Calculated properties

compound & space group & functional & remark & calculated intrusion of empty surface bands into the bulk gap [eV] & calculated extent of occupied surface states into the band gap [eV] & calculated total extent of surface states into the band gap [eV] \\
\hline
strontium azide & Fddd & a search for surface states (r²SCAN) & - & 0.00 & 0.21 & 0.21 \\
Ag2 Be1 S4 Sn1 & I-42m & a search for surface states (r²SCAN) & may differ on a face or cut of like energy & 0.00 & 0.00 & 0.00 \\
Ga4 Sb2 Sn1 Te1 & I-42m & a search for surface states (r²SCAN) & may differ on a face or cut of like energy; a narrow gap among heavy atoms, without spin-orbit coupling & 0.00 & 0.00 & 0.00 \\
beta-cadmium indium selenide & I-4 & a search for surface states (r²SCAN+rVV10) & may differ on a face or cut of like energy & 0.00 & 0.59 & 0.59 \\
Be1 Hg1 Te2 & I-42d & a search for surface states (r²SCAN) & may differ on a face or cut of like energy & 0.00 & 0.00 & 0.00 \\
rhombohedral Al4C3 & R-3m & a search for surface states (r²SCAN) & - & 0.07 & 0.02 & 0.09 \\
Mg2AsN3 & Cmc21 & a search for surface states (r²SCAN) & may differ on a face or cut of like energy & 0.43 & 0.04 & 0.47 \\
zinc-blende AlP & F-43m & a search for surface states (r²SCAN) & - & 0.41 & 0.00 & 0.41 \\
β-CdP2 & P43212 & a search for surface states (r²SCAN) & - & 0.00 & 0.00 & 0.00 \\
P4 Si1 Sn1 Zn2 & I-4 & a search for surface states (r²SCAN) & may differ on a face or cut of like energy & 0.66 & 0.00 & 0.66 \\
Cd2 Cu1 Ga1 Se4 & I-42m & a search for surface states (r²SCAN) & may differ on a face or cut of like energy & 0.00 & 0.00 & 0.00 \\
Pb2 S1 Se1 & R-3m & a search for surface states (r²SCAN+rVV10) & - & 0.00 & 0.00 & 0.00 \\